Formula, Symmetry, Case, Method, Remark, Result
Ca2PbBr6, -, "S dopant on a Br site (S_{Br}) (next to 1 Ca and 2 Pb) in a sheet, sublattice concentration 1/18", PBEsol, -, work function 6.6 eV
GeO, Pmn21, -, HISS, -, theoretical band gap 2.0 eV
W2TiSiC4, P3m1, "B substituting for C (next to 4 W), 1 in 16", r2SCAN+rVV10, "doubtful: the average over energy may be far from the value at the Fermi level itself, and can even change the other way", density of states within about 0.4 eV of the Fermi level 0.380 states/eV per atom
Ta2Nb5, "R-3m, no. 166", "(0001) face, slab thickness = 13.3 Å", vdW-DF-C09, doubtful: it includes the strain energy of another functional's geometry, surface energy 3.1 J/m²
Au5Zn4Al, "P4/mmm, no. 123", "(110) face, slab thickness = 8.9 Å", WC, -, density of states within about 0.2 eV of the Fermi level 0.263 states/eV per atom
BaCaGe, "Pnma, no. 62", -, WC, -, volume 32 Å³ per atom
scheelite-type YVO4, I41/a, "Pd substituting for V, 1 in 8", PBEsol, -, substitution energy 10.2 eV
Nb4InTe4Se4, F-43m, "neutral Nb-on-Se antisite, 52-atom cell, from the pure elements", r2SCAN+SOC, doubtful: it includes the strain energy of another functional's geometry, defect formation energy 3.7 eV
HfMoO4, I41/amd, -, PBEsol, doubtful, hole mass (harmonic mean over directions) 1.943 m_e
Ti2TaNi2Al5, P4/mbm, "(100) surface, 17.2 Å film", HSE06, -, theoretical band gap 0.0 eV
AlB2-type TaB2, "P6/mmm, no. 191", "Ca dopant on a Ta site (Ca_{Ta}), sublattice concentration 1/24", r2SCAN, -, substitution energy 0.3 eV
Sc2NO, "R-3m, no. 166", "Lu dopant on a Sc site (Lu_{Sc}), sublattice concentration 1/26", r2SCAN, -, lattice constant a 3.163 Å; lattice constant c 15.58 Å; mean distance from the doped site to its 6 nearest neighbours 2.278 Å; change in volume per atom 0.666 %
InAl2N3, "Cc, no. 9", "(010) face, slab thickness = 9.7 Å", r2SCAN, -, ionization potential 5.3 eV
MgCdSSe, "Cm, no. 8", -, PBEsol, -, transverse speed of sound in a polycrystal 1.971 km/s; elastic Debye temperature 225.2 K
Ba2AgSbO6, "I4/m, no. 87", "(100) face, slab thickness = 8.4 Å", MS0, doubtful: it includes the strain energy of another functional's geometry, surface energy 1.0 J/m²
NaAgIn2Te4, "I-42m, no. 121", "Cd dopant on an In site (Cd_{In}), sublattice concentration 1/8", SOGGA11, doubtful: it includes the strain energy of another functional's geometry, substitution energy 0.6 eV